Calculated properties

binary-encounter-Bethe (BEB) theory on G0W0 levels//ωB97X-D3(BJ) run on gaseous Ir(CO)(PMe3), name: carbonyl(trimethylphosphine)iridium (remark: not checked against measurements) finished: total electron impact ionisation cross-section at 50 eV = 24.4 Å², total electron impact ionisation cross-section at 70 eV = 25.3 Å², total electron impact ionisation cross-section at 100 eV = 24.3 Å², total electron impact ionisation cross-section at 200 eV = 19.1 Å², total electron impact ionisation cross-section at 500 eV = 11.1 Å², total electron impact ionisation cross-section at 1000 eV = 6.72 Å²
binary-encounter-Bethe (BEB) theory on G0W0 levels//ωB97X-D3(BJ) run on gaseous Co(vtms)(CO)(NO), name: carbonyl(nitrosyl)(vinyltrimethylsilane)cobalt (remark: not checked against measurements; spin-contaminated) finished: total electron impact ionisation cross-section at 50 eV = 25.9 Å², total electron impact ionisation cross-section at 70 eV = 27.9 Å², total electron impact ionisation cross-section at 100 eV = 27.8 Å², total electron impact ionisation cross-section at 200 eV = 23.1 Å², total electron impact ionisation cross-section at 500 eV = 14.2 Å², total electron impact ionisation cross-section at 1000 eV = 8.79 Å²
binary-encounter-Bethe (BEB) theory on G0W0 levels//ωB97X-D3(BJ) run on gaseous Ti(NEtMe)2, name: bis(ethylmethylamido)titanium (remark: not checked against measurements) finished: total electron impact ionisation cross-section at 50 eV = 27.5 Å², total electron impact ionisation cross-section at 70 eV = 28.9 Å², total electron impact ionisation cross-section at 100 eV = 27.9 Å², total electron impact ionisation cross-section at 200 eV = 22.0 Å², total electron impact ionisation cross-section at 500 eV = 12.9 Å², total electron impact ionisation cross-section at 1000 eV = 7.81 Å²
binary-encounter-Bethe (BEB) theory on G0W0 levels//ωB97X-D3(BJ) run on gaseous ZrCp, name: (cyclopentadienyl)zirconium (remark: not checked against measurements; a ground state's spin is unsure) finished: total electron impact ionisation cross-section at 50 eV = 20.2 Å², total electron impact ionisation cross-section at 70 eV = 20.3 Å², total electron impact ionisation cross-section at 100 eV = 19.0 Å², total electron impact ionisation cross-section at 200 eV = 14.4 Å², total electron impact ionisation cross-section at 500 eV = 8.24 Å², total electron impact ionisation cross-section at 1000 eV = 4.94 Å²
binary-encounter-Bethe (BEB) theory on G0W0 levels//ωB97X-D3(BJ) run on gaseous WCp(CO)2, name: dicarbonyl(cyclopentadienyl)tungsten (remark: not checked against measurements; a ground state's spin is unsure) finished: total electron impact ionisation cross-section at 50 eV = 22.8 Å², total electron impact ionisation cross-section at 70 eV = 24.1 Å², total electron impact ionisation cross-section at 100 eV = 23.5 Å², total electron impact ionisation cross-section at 200 eV = 18.8 Å², total electron impact ionisation cross-section at 500 eV = 11.2 Å², total electron impact ionisation cross-section at 1000 eV = 6.81 Å²
binary-encounter-Bethe (BEB) theory on Hartree-Fock orbitals with an ωB97M-V threshold run on gaseous La(NMe2)2(OH), name: bis(dimethylamido)(hydroxo)lanthanum (remark: not checked against measurements) finished: total electron impact ionisation cross-section at 50 eV = 21.7 Å², total electron impact ionisation cross-section at 70 eV = 23.1 Å², total electron impact ionisation cross-section at 100 eV = 22.7 Å², total electron impact ionisation cross-section at 200 eV = 18.1 Å², total electron impact ionisation cross-section at 500 eV = 10.7 Å², total electron impact ionisation cross-section at 1000 eV = 6.48 Å²
binary-encounter-Bethe (BEB) theory on Hartree-Fock orbitals with an ωB97M-V threshold run on gaseous AsMe2(NEt2), name: (diethylamino)dimethylarsine (remark: not checked against measurements) finished: total electron impact ionisation cross-section at 50 eV = 21.7 Å², total electron impact ionisation cross-section at 70 eV = 22.8 Å², total electron impact ionisation cross-section at 100 eV = 22.1 Å², total electron impact ionisation cross-section at 200 eV = 17.3 Å², total electron impact ionisation cross-section at 500 eV = 10.0 Å², total electron impact ionisation cross-section at 1000 eV = 6.05 Å²
binary-encounter-Bethe (BEB) theory on G0W0 levels//ωB97X-D3(BJ) run on gaseous Rh(PH3), name: (phosphine)rhodium (remark: not checked against measurements) finished: total electron impact ionisation cross-section at 50 eV = 13.7 Å², total electron impact ionisation cross-section at 70 eV = 13.9 Å², total electron impact ionisation cross-section at 100 eV = 13.2 Å², total electron impact ionisation cross-section at 200 eV = 10.3 Å², total electron impact ionisation cross-section at 500 eV = 5.96 Å², total electron impact ionisation cross-section at 1000 eV = 3.60 Å²
binary-encounter-Bethe (BEB) theory on G0W0 levels//ωB97X-D3(BJ) run on gaseous Mo(CO)(NO), name: carbonyl(nitrosyl)molybdenum (remark: not checked against measurements; a ground state's spin is unsure) finished: total electron impact ionisation cross-section at 50 eV = 12.9 Å², total electron impact ionisation cross-section at 70 eV = 13.7 Å², total electron impact ionisation cross-section at 100 eV = 13.4 Å², total electron impact ionisation cross-section at 200 eV = 11.0 Å², total electron impact ionisation cross-section at 500 eV = 6.61 Å², total electron impact ionisation cross-section at 1000 eV = 4.05 Å²
binary-encounter-Bethe (BEB) theory on G0W0 levels//ωB97X-D3(BJ) run on gaseous Co(CO)(NO)(CNMe), name: carbonyl(methyl isocyanide)(nitrosyl)cobalt (remark: not checked against measurements; spin-contaminated) finished: total electron impact ionisation cross-section at 50 eV = 15.6 Å², total electron impact ionisation cross-section at 70 eV = 17.2 Å², total electron impact ionisation cross-section at 100 eV = 17.6 Å², total electron impact ionisation cross-section at 200 eV = 15.2 Å², total electron impact ionisation cross-section at 500 eV = 9.74 Å², total electron impact ionisation cross-section at 1000 eV = 6.14 Å²
binary-encounter-Bethe (BEB) theory on G0W0 levels//ωB97X-D3(BJ) run on gaseous Pt(MeCp)Me3, name: trimethyl(methylcyclopentadienyl)platinum (remark: not checked against measurements) finished: total electron impact ionisation cross-section at 50 eV = 31.8 Å², total electron impact ionisation cross-section at 70 eV = 33.1 Å², total electron impact ionisation cross-section at 100 eV = 32.0 Å², total electron impact ionisation cross-section at 200 eV = 25.1 Å², total electron impact ionisation cross-section at 500 eV = 14.6 Å², total electron impact ionisation cross-section at 1000 eV = 8.84 Å²
binary-encounter-Bethe (BEB) theory on G0W0 levels//ωB97X-D3(BJ) run on gaseous SnH2(tBu), name: (tert-butyl)dihydridotin (remark: not checked against measurements) finished: total electron impact ionisation cross-section at 50 eV = 16.8 Å², total electron impact ionisation cross-section at 70 eV = 17.2 Å², total electron impact ionisation cross-section at 100 eV = 16.3 Å², total electron impact ionisation cross-section at 200 eV = 12.4 Å², total electron impact ionisation cross-section at 500 eV = 7.02 Å², total electron impact ionisation cross-section at 1000 eV = 4.20 Å²
binary-encounter-Bethe (BEB) theory on G0W0 levels//ωB97X-D3(BJ) run on gaseous Ni(CO), name: carbonylnickel (remark: not checked against measurements) finished: total electron impact ionisation cross-section at 50 eV = 7.42 Å², total electron impact ionisation cross-section at 70 eV = 8.18 Å², total electron impact ionisation cross-section at 100 eV = 8.50 Å², total electron impact ionisation cross-section at 200 eV = 7.78 Å², total electron impact ionisation cross-section at 500 eV = 5.34 Å², total electron impact ionisation cross-section at 1000 eV = 3.49 Å²
binary-encounter-Bethe (BEB) theory on G0W0 levels//ωB97X-D3(BJ) run on gaseous Zn(SMe), name: (methanethiolato)zinc (remark: not checked against measurements) finished: total electron impact ionisation cross-section at 50 eV = 10.8 Å², total electron impact ionisation cross-section at 70 eV = 11.0 Å², total electron impact ionisation cross-section at 100 eV = 10.5 Å², total electron impact ionisation cross-section at 200 eV = 8.35 Å², total electron impact ionisation cross-section at 500 eV = 5.11 Å², total electron impact ionisation cross-section at 1000 eV = 3.21 Å²
binary-encounter-Bethe (BEB) theory on G0W0 levels//ωB97X-D3(BJ) run on gaseous HfOBr, name: bromooxohafnium (remark: not checked against measurements) finished: total electron impact ionisation cross-section at 50 eV = 10.6 Å², total electron impact ionisation cross-section at 70 eV = 10.9 Å², total electron impact ionisation cross-section at 100 eV = 10.4 Å², total electron impact ionisation cross-section at 200 eV = 8.09 Å², total electron impact ionisation cross-section at 500 eV = 4.70 Å², total electron impact ionisation cross-section at 1000 eV = 2.84 Å²
binary-encounter-Bethe (BEB) theory on G0W0 levels//ωB97X-D3(BJ) run on gaseous ZrClI, name: chloroiodozirconium (remark: not checked against measurements) finished: total electron impact ionisation cross-section at 50 eV = 14.6 Å², total electron impact ionisation cross-section at 70 eV = 14.5 Å², total electron impact ionisation cross-section at 100 eV = 13.4 Å², total electron impact ionisation cross-section at 200 eV = 9.95 Å², total electron impact ionisation cross-section at 500 eV = 5.56 Å², total electron impact ionisation cross-section at 1000 eV = 3.30 Å²
binary-encounter-Bethe (BEB) theory on G0W0 levels//ωB97X-D3(BJ) run on gaseous Rh(EtCp)2, name: bis(ethylcyclopentadienyl)rhodium (remark: not checked against measurements) finished: total electron impact ionisation cross-section at 50 eV = 43.1 Å², total electron impact ionisation cross-section at 70 eV = 45.0 Å², total electron impact ionisation cross-section at 100 eV = 43.4 Å², total electron impact ionisation cross-section at 200 eV = 34.1 Å², total electron impact ionisation cross-section at 500 eV = 19.9 Å², total electron impact ionisation cross-section at 1000 eV = 12.0 Å²
binary-encounter-Bethe (BEB) theory on G0W0 levels//ωB97X-D3(BJ) run on gaseous Ir(dmae), name: (2-dimethylaminoethoxo)iridium (remark: not checked against measurements) finished: total electron impact ionisation cross-section at 50 eV = 25.7 Å², total electron impact ionisation cross-section at 70 eV = 26.6 Å², total electron impact ionisation cross-section at 100 eV = 25.7 Å², total electron impact ionisation cross-section at 200 eV = 20.3 Å², total electron impact ionisation cross-section at 500 eV = 11.9 Å², total electron impact ionisation cross-section at 1000 eV = 7.20 Å²
binary-encounter-Bethe (BEB) theory on G0W0 levels//ωB97X-D3(BJ) run on gaseous W(CO)5(NCMe), name: (acetonitrile)pentacarbonyltungsten (remark: not checked against measurements) finished: total electron impact ionisation cross-section at 50 eV = 26.7 Å², total electron impact ionisation cross-section at 70 eV = 28.8 Å², total electron impact ionisation cross-section at 100 eV = 28.6 Å², total electron impact ionisation cross-section at 200 eV = 23.6 Å², total electron impact ionisation cross-section at 500 eV = 14.3 Å², total electron impact ionisation cross-section at 1000 eV = 8.79 Å²
binary-encounter-Bethe (BEB) theory on G0W0 levels//ωB97X-D3(BJ) run on gaseous Cu(OH)(Me-amd), name: (N,N'-dimethylacetamidinato)(hydroxo)copper (remark: not checked against measurements) finished: total electron impact ionisation cross-section at 50 eV = 18.3 Å², total electron impact ionisation cross-section at 70 eV = 20.0 Å², total electron impact ionisation cross-section at 100 eV = 20.2 Å², total electron impact ionisation cross-section at 200 eV = 17.3 Å², total electron impact ionisation cross-section at 500 eV = 10.9 Å², total electron impact ionisation cross-section at 1000 eV = 6.85 Å²
binary-encounter-Bethe (BEB) theory on G0W0 levels//ωB97X-D3(BJ) run on gaseous Ru(allyl)2(CO), name: bis(allyl)(carbonyl)ruthenium (remark: not checked against measurements) finished: total electron impact ionisation cross-section at 50 eV = 24.9 Å², total electron impact ionisation cross-section at 70 eV = 26.2 Å², total electron impact ionisation cross-section at 100 eV = 25.5 Å², total electron impact ionisation cross-section at 200 eV = 20.3 Å², total electron impact ionisation cross-section at 500 eV = 12.0 Å², total electron impact ionisation cross-section at 1000 eV = 7.29 Å²
binary-encounter-Bethe (BEB) theory on G0W0 levels//ωB97X-D3(BJ) run on gaseous HfCl(NH2), name: amidochlorohafnium (remark: not checked against measurements; the spin-orbit correction may lower a closed shell slightly too much) finished: total electron impact ionisation cross-section at 50 eV = 11.9 Å², total electron impact ionisation cross-section at 70 eV = 12.0 Å², total electron impact ionisation cross-section at 100 eV = 11.3 Å², total electron impact ionisation cross-section at 200 eV = 8.66 Å², total electron impact ionisation cross-section at 500 eV = 4.95 Å², total electron impact ionisation cross-section at 1000 eV = 2.97 Å²